Calculated properties

Calculations on a random alloy of SnTe0.5Sb0.5 [Fm-3m] with r2SCAN+rVV10 yield a mixing energy of 21.8 meV/atom, an interaction parameter of 0.174 eV per shared site, a density of 6.80 g/cm³ and a volume above Vegard's law of -1.0 %.
Calculations on a random alloy of Al0.733Rh0.267P [F-43m] with r2SCAN yield a mixing energy of 137.3 meV/atom, an interaction parameter of 1.404 eV per shared site, a density of 3.28 g/cm³ and a volume above Vegard's law of 0.1 %.
Calculations on a chemically disordered alloy of VxMn1−xO2 (x = 0.5) [Pnma] with r2SCAN+U yield a mixing energy of -14.3 meV/atom, an interaction parameter of -0.172 eV per shared site, a net spin moment of 0.67 μB/atom, a density of 4.51 g/cm³ and a volume above Vegard's law of 1.1 %.
Calculations on a chemically disordered alloy of MgAlRhO4 [Fd-3m] with r2SCAN yield a mixing energy of -4.5 meV/atom, an interaction parameter of -0.063 eV per shared site, a density of 5.04 g/cm³ and a volume above Vegard's law of 0.0 %.
Calculations on a random alloy of Pb0.5Sn0.5O [P4/nmm] with r2SCAN+rVV10 yield a mixing energy of -13.9 meV/atom, an interaction parameter of -0.111 eV per shared site, a density of 7.99 g/cm³ and a volume above Vegard's law of 0.8 %.
With r2SCAN, we obtain for a chemically disordered alloy of (GdxBi1−x)2Sn2O7 (x = 0.125) [Fd-3m] (remark: The cell didn't keep the structure that is given, since the atoms of one kind of site moved 0.34 Å together, so its values are those of a distorted form) a mixing energy of -16.3 meV/atom, an interaction parameter of -0.819 eV per shared site, a net spin moment of 0.00 μB/atom, a density of 8.21 g/cm³ and a volume above Vegard's law of 2.3 %.
Calculations on a chemically disordered alloy of LaVxTi1−xO3 (x = 0.125) [P21/c] with r2SCAN+U yield a mixing energy of -4.3 meV/atom, an interaction parameter of -0.195 eV per shared site, a density of 6.21 g/cm³ and a volume above Vegard's law of 0.1 %.
With r2SCAN+rVV10, we obtain for a random alloy of In0.889Al0.111Sb [F-43m] a mixing energy of 2.4 meV/atom, an interaction parameter of 0.048 eV per shared site, a density of 5.54 g/cm³ and a volume above Vegard's law of -0.1 %.
Calculations on a random alloy of Cd0.875V0.125S [P63mc] with r2SCAN+rVV10 yield a mixing energy of 21.4 meV/atom, an interaction parameter of 0.391 eV per shared site, a net spin moment of 0.19 μB/atom, a density of 4.63 g/cm³ and a volume above Vegard's law of 0.5 %.
With r2SCAN, we obtain for a chemically disordered alloy of ZrxY1−xIrSi (x = 0.5) [Pnma] a mixing energy of 25.5 meV/atom, an interaction parameter of 0.306 eV per shared site, a density of 10.15 g/cm³ and a volume above Vegard's law of -0.2 %.
With r2SCAN, we obtain for a chemically disordered alloy of TiNixCu1−xSi (x = 0.25) [Pnma] a mixing energy of 6.0 meV/atom, an interaction parameter of 0.097 eV per shared site, a density of 5.70 g/cm³ and a volume above Vegard's law of 0.1 %.
With r2SCAN+rVV10, we obtain for a chemically disordered alloy of PbxZn1−xSe (x = 0.867) [Fm-3m] a mixing energy of 18.4 meV/atom, an interaction parameter of 0.318 eV per shared site, a density of 7.87 g/cm³ and a volume above Vegard's law of 3.0 %.
Calculations on a chemically disordered alloy of W1−xVx (x = 0.75) [Im-3m] with r2SCAN yield a mixing energy of -38.3 meV/atom, an interaction parameter of -0.204 eV per shared site, a density of 10.04 g/cm³ and a volume above Vegard's law of 0.2 %.
Calculations on a chemically disordered alloy of Cu2Zn0.75Fe0.25GeSe4 [I-42m] with r2SCAN yield a mixing energy of -0.2 meV/atom, an interaction parameter of -0.010 eV per shared site, a density of 5.53 g/cm³ and a volume above Vegard's law of 0.0 %.
Calculations on a chemically disordered alloy of PbxRu1−xTe (x = 0.633) [Fm-3m] with r2SCAN+rVV10 (remark: The cell didn't keep the structure that is given, since its atoms moved up to 1.8 Å from their sites, so its values are those of a distorted form) yield a mixing energy of 31.4 meV/atom, an interaction parameter of 0.270 eV per shared site, a density of 8.67 g/cm³ and a volume above Vegard's law of 0.4 %.
With r2SCAN, we obtain for a chemically disordered alloy of GaxMo1−xP (x = 0.875) [F-43m] a mixing energy of 56.9 meV/atom, an interaction parameter of 1.040 eV per shared site, a net spin moment of 0.00 μB/atom, a density of 4.24 g/cm³ and a volume above Vegard's law of 0.7 %.